Calculated properties

r2SCAN molecular dynamics predicts that one impact of a neutral 50 eV Ar atom on Si(100)-(2×1), with one Cl on each dimer atom (incident at 75° from the normal, on a line that passes 0.97 Å from Cl 1.9 Å above the top and 0.70 Å from Cl 1.9 Å above the top, slab at 0 K, depths below the host's highest atom, negative above it) (remark: one trajectory, not a mean) has a depth of the incident particle at 0.8 fs of -5.29 Å, a depth of the incident particle at 5 fs of -5.12 Å, a depth of the incident particle at 9.2 fs of -4.96 Å, a depth of the incident particle at 13.4 fs of -4.79 Å, a depth of the incident particle at 17.6 fs of -4.62 Å and a depth of the incident particle at 21.7 fs of -4.46 Å.
r2SCAN molecular dynamics gives one impact of a neutral 50 eV Ar atom on bare monoclinic HfO2(-111) (incident along the normal, aimed at a point 0.1 Å from the highest atom, which is O, on a line that passes 0.10 Å from O at the top and 1.82 Å from Hf 0.9 Å below the top, slab at 0 K, depths below the host's highest atom, negative above it) (remark: one trajectory, not a mean) a depth of the incident particle at 30.8 fs of -0.14 Å, a depth of the incident particle at 61.9 fs of -0.09 Å, a depth of the incident particle at 90.6 fs of -0.61 Å, a depth of the incident particle at 115.9 fs of -1.18 Å, a depth of the incident particle at 163.7 fs of -2.35 Å and a depth of the incident particle at 189.3 fs of -2.97 Å.